Computed values

[r2SCAN on r2SCAN+rVV10 geometries] a-Hf₂Si₂O₅N₂, one H2 molecule (remark: not checked against measurements; a learned potential made the glass): E_sol (most stable site, vs. free gas, < 0 if bound, median of 5 cells) = 0.00 eV